Simulation summary

The (11-20) surface plane of Al4Co3 (space group R3m, no. 160) (4.1 Å film) was studied in WC, where its work function equals 3.94 eV.

Within MACE-MPA-0 (machine-learned potential), AuCa2Ga (space group Fm-3m, no. 225) (remark: without LO-TO splitting) is found to have a highest phonon wavenumber at q = 0 (without LO–TO splitting) of 171 cm-1.

Within PBEsol, a neutral Y vacancy in YSc2N (space group R-3m) (36-atom cell) is found to have a density of states N(E) averaged over approximately EF ± 0.4 eV of 0.981 states/eV per atom.

Within r2SCAN, Si substituting for P (site 1 of 6) in In2GaP3 (space group Cm) (5.56% Si) is found to have an a of 15.08 angstrom, a length of lattice vector b of 4.062 angstrom, a cell length c of 9.746 angstrom, an average of the 4 shortest interatomic distances from the doping site of 2.465 angstrom and a ΔV_atom/V_atom of 0.350 %.

Within PBEsol, Sb on the Mo site (site 1 of 3) in Mo5N6W (space group R32, no. 155) (1 in 20) is found to have a density of states N(E) averaged over approximately EF ± 0.4 eV of 0.527 states/eV per atom.

Cu6MgSi2 (space group P4/mmm, no. 123) was studied in rMS-RPBEl, where its density of states N(E) averaged over approximately EF ± 0.4 eV equals 0.287 states/eV per atom.

Within HSE12s, Al on the In site (11-fold site) in AuIn5Sc (space group P4/mmm, no. 123) (1 in 20) is found to have a density of states N(E) averaged over approximately EF ± 0.4 eV of 0.375 states/eV per atom.

C on the Sn site in ordered Sn0.125Ge0.25Si0.625 (space group Amm2, no. 38) (1 in 4) was studied in HSE06, where its calculated width of the largest electronic gap close to EF equals 0.829 eV and its calculated gap between the highest occupied and lowest unoccupied levels equals 0.829 eV.